An O atom (neighbours Ga at 1.87 Å (which has 3 O), In at 2.12 Å (4 O), In at 2.16 Å (4 O); 1.98 Å from the defect) at an O vacancy (charge +1; the missing O was bonded to 1 In, 1 Ga and 1 Zn; nearest metals Ga at 1.5 Å, Zn at 2.0 Å, In at 2.4 Å, Zn at 3.0 Å and In at 3.6 Å) in amorphous InGaZnO₄ with a low mass density of 5.24 g cm⁻³ was studied in r2SCAN meta-GGA (remark: not checked against measurements; a learned potential made the glass; this form is never the stable one in HSE06), where its isotropic ¹⁷O hyperfine coupling equals -54.1 MHz, its principal ¹⁷O hyperfine value (smallest in size) equals -41.9 MHz, its principal ¹⁷O hyperfine value (middle in size) equals -42.3 MHz and its principal ¹⁷O hyperfine value (largest in size) equals -78.3 MHz.

An O atom (neighbours Ga at 1.91 Å (which has 4 O), Ga at 1.91 Å (4 O), Ga at 1.94 Å (5 O); 2.4 Å from the defect) at an O vacancy holding two H (charge +1; as two H on metals; the missing O was bonded to 1 In and 2 Ga; nearest metals Ga at 1.8 Å, In at 2.4 Å, In at 3.1 Å, Ga at 3.3 Å and Ga at 3.4 Å) in amorphous In-Ga oxide (In:Ga = 1:2) was studied in r2SCAN meta-GGA (remark: a learned potential made the glass; this form is never the stable one in HSE06), where its isotropic ¹⁷O hyperfine coupling equals -27.7 MHz, its principal ¹⁷O hyperfine value (smallest in size) equals -21.0 MHz, its principal ¹⁷O hyperfine value (middle in size) equals -21.3 MHz and its principal ¹⁷O hyperfine value (largest in size) equals -40.8 MHz.